Simulation summary

DFT (r2SCAN) predicts that BaNa2O6Si2 in P21, No. 4 has a hole effective mass perpendicular to the bc plane of 2.2 m_0, a hole effective mass along the c axis of 9.3 m_0 and a hole effective mass along the b axis of 13 m_0.
DFT (r2SCAN) gives Ag2AlSc3 in Cmmm, No. 65 an unscreened Drude plasma energy of 3.93 eV, a lowest principal unscreened plasma frequency of 3.79 eV, a position of the lowest plasmon resonance of 12.20 eV, a −ε_1/ε_2 at 633 nm of 0.17, a fraction of incident sunlight absorbed by an opaque specimen of 46 % and a luminous transmittance of a 10 nm thick film of 35 %.
DFT (r2SCAN) predicts that Y2CoZn3 in Cm has a bulk resistivity times mean free path along the axis where the product is largest of 38.7 ×10⁻¹⁶ Ω m².
DFT (r2SCAN) predicts that Ca2MgSi2 in P4/mbm, No. 127 has a Si 3p orbital occupancy per atom of 3.8 and a mean energy of the filled silicon 3p states measured from the Fermi level of -2.10 eV.